Calculated properties

Ag solute in hafnium monocarbide in Fm-3m, No. 225 (Δμ<sub>i</sub> ≤ 0 and vacancy E<sub>f</sub> ≥ 0 as the only bounds on the rich limits, no limits from other compounds) was studied in optB86b-vdW on r²SCAN geometries (remark: not checked against measurements), where its equilibrium activation energy of diffusion as an interstitial, from its most stable site (Hf-rich) equals 7.20 eV and its equilibrium activation energy of diffusion as an interstitial, from its most stable site (C-rich) equals 5.78 eV.

Within PBEsol on r²SCAN geometries, Nb solute in dinickel silicide in Pnma, No. 62 (Δμ<sub>i</sub> ≤ 0 and vacancy E<sub>f</sub> ≥ 0 as the only bounds on the rich limits, no limits from other compounds) (remark: not checked against measurements; the whole cell distorts, so it may depend on the cell's size; this route is in doubt) is found to have an equilibrium activation energy of diffusion as an interstitial, from its most stable site (Ni-rich) of 5.35 eV and an equilibrium activation energy of diffusion as an interstitial, from its most stable site (Si-rich) of 5.32 eV.

Dissolved Mn in Nb2N in P-31m (rich limits set by the pure elements or spontaneous vacancies, ignoring other compounds) was studied in optB86b-vdW on r²SCAN geometries (remark: not checked against measurements), where its equilibrium activation energy of diffusion as an interstitial, from its most stable site (Nb-rich) equals 3.39 eV and its equilibrium activation energy of diffusion as an interstitial, from its most stable site (N-rich) equals 4.96 eV.

Ru solute in rhodium silicide in Pnma, No. 62 (Δμ<sub>i</sub> ≤ 0 and vacancy E<sub>f</sub> ≥ 0 as the only bounds on the rich limits, no limits from other compounds) was studied in DFT-r2SCAN (remark: not checked against measurements), where its equilibrium activation energy of diffusion as an interstitial, from its most stable site (Rh-rich) equals 3.86 eV and its equilibrium activation energy of diffusion as an interstitial, from its most stable site (Si-rich) equals 5.55 eV.

Mn solute in iridium monosilicide in Pnma, No. 62 (Δμ<sub>i</sub> ≤ 0 and vacancy E<sub>f</sub> ≥ 0 as the only bounds on the rich limits, no limits from other compounds) was studied in RPBE on r²SCAN geometries (remark: not checked against measurements), where its equilibrium activation energy of diffusion as an interstitial, from its most stable site (Ir-rich) equals 2.53 eV and its equilibrium activation energy of diffusion as an interstitial, from its most stable site (Si-rich) equals 3.86 eV.

Within RPBE on r²SCAN geometries, Na solute in iridium dioxide in P4<sub>2</sub>/mnm, No. 136 (Δμ<sub>i</sub> ≤ 0 and vacancy E<sub>f</sub> ≥ 0 as the only bounds on the rich limits, no limits from other compounds) (remark: not checked against measurements) is found to have an equilibrium activation energy of diffusion as an interstitial, from its most stable site (Ir-rich) of 2.45 eV and an equilibrium activation energy of diffusion as an interstitial, from its most stable site (O-rich) of 4.27 eV.

Within DFT-r2SCAN, Li solute in tantalum mononitride in P-6m2, No. 187 (Δμ<sub>i</sub> ≤ 0 and vacancy E<sub>f</sub> ≥ 0 as the only bounds on the rich limits, no limits from other compounds) (remark: not checked against measurements; a structure wasn't relaxed in its final electronic state) is found to have an equilibrium activation energy of diffusion as an interstitial, from its most stable site (Ta-rich) of 6.54 eV and an equilibrium activation energy of diffusion as an interstitial, from its most stable site (N-rich) of 9.20 eV.

Dissolved Cd in TiSi2 in Cmcm (rich limits set by the pure elements or spontaneous vacancies, ignoring other compounds) was studied in RPBE on r²SCAN geometries (remark: not checked against measurements), where its equilibrium activation energy of diffusion as an interstitial, from its most stable site (Ti-rich) equals 6.17 eV and its equilibrium activation energy of diffusion as an interstitial, from its most stable site (Si-rich) equals 5.48 eV.

Ti solute in zirconium monocarbide in Fm-3m, No. 225 (Δμ<sub>i</sub> ≤ 0 and vacancy E<sub>f</sub> ≥ 0 as the only bounds on the rich limits, no limits from other compounds) was studied in PBEsol on r²SCAN geometries (remark: not checked against measurements), where its equilibrium activation energy of diffusion as an interstitial, from its most stable site (Zr-rich) equals 8.15 eV and its equilibrium activation energy of diffusion as an interstitial, from its most stable site (C-rich) equals 9.12 eV.

Na solute in Nb<sub>4</sub>N<sub>3</sub> in I4/mmm, No. 139 (Δμ<sub>i</sub> ≤ 0 and vacancy E<sub>f</sub> ≥ 0 as the only bounds on the rich limits, no limits from other compounds) was studied in DFT-r2SCAN (remark: not checked against measurements), where its equilibrium activation energy of diffusion as an interstitial, from its most stable site (Nb-rich) equals 8.59 eV and its equilibrium activation energy of diffusion as an interstitial, from its most stable site (N-rich) equals 10.22 eV.

Within RPBE on r²SCAN geometries, Nb solute in dimolybdenum carbide in Pbcn, No. 60 (Δμ<sub>i</sub> ≤ 0 and vacancy E<sub>f</sub> ≥ 0 as the only bounds on the rich limits, no limits from other compounds) (remark: not checked against measurements) is found to have an equilibrium activation energy of diffusion as an interstitial, from its most stable site (Mo-rich) of 7.14 eV and an equilibrium activation energy of diffusion as an interstitial, from its most stable site (C-rich) of 7.42 eV.

Fe solute in zirconium diboride in P6/mmm, No. 191 (Δμ<sub>i</sub> ≤ 0 and vacancy E<sub>f</sub> ≥ 0 as the only bounds on the rich limits, no limits from other compounds) was studied in optB86b-vdW on r²SCAN geometries (remark: not checked against measurements; may not be converged with the cell's size; this route is in doubt), where its equilibrium activation energy of diffusion as an interstitial, from its most stable site (Zr-rich) equals 5.79 eV and its equilibrium activation energy of diffusion as an interstitial, from its most stable site (B-rich) equals 7.24 eV.

Within PBEsol on r²SCAN geometries, V solute in pentatitanium trisilicide in P6<sub>3</sub>/mcm, No. 193 (Δμ<sub>i</sub> ≤ 0 and vacancy E<sub>f</sub> ≥ 0 as the only bounds on the rich limits, no limits from other compounds) (remark: not checked against measurements) is found to have an equilibrium activation energy of diffusion as an interstitial, from its most stable site (Ti-rich) of 2.69 eV and an equilibrium activation energy of diffusion as an interstitial, from its most stable site (Si-rich) of 4.03 eV.

Within PBEsol on r²SCAN geometries, dissolved Zn in VN in P-6m2 (rich limits set by the pure elements or spontaneous vacancies, ignoring other compounds) (remark: not checked against measurements; a structure wasn't relaxed in its final electronic state) is found to have an equilibrium activation energy of diffusion as an interstitial, from its most stable site (V-rich) of 7.52 eV and an equilibrium activation energy of diffusion as an interstitial, from its most stable site (N-rich) of 10.28 eV.

Ag solute in hafnium diboride in P6/mmm, No. 191 (Δμ<sub>i</sub> ≤ 0 and vacancy E<sub>f</sub> ≥ 0 as the only bounds on the rich limits, no limits from other compounds) was studied in optB86b-vdW on r²SCAN geometries (remark: not checked against measurements; may not be converged with the cell's size; this route is in doubt), where its equilibrium activation energy of diffusion as an interstitial, from its most stable site (Hf-rich) equals 10.04 eV and its equilibrium activation energy of diffusion as an interstitial, from its most stable site (B-rich) equals 11.60 eV.

Dissolved Ir in ZrSi2 in Cmcm (rich limits set by the pure elements or spontaneous vacancies, ignoring other compounds) was studied in RPBE on r²SCAN geometries (remark: not checked against measurements), where its equilibrium activation energy of diffusion as an interstitial, from its most stable site (Zr-rich) equals 3.18 eV and its equilibrium activation energy of diffusion as an interstitial, from its most stable site (Si-rich) equals 3.10 eV.